First-principles data

GGA-PBE run on TiWCN in #160 finished: DOS within ~0.2 eV of E_F = 0.340 states/eV per atom, Fermi velocity averaged over the Fermi surface = 6.203 10⁵ m/s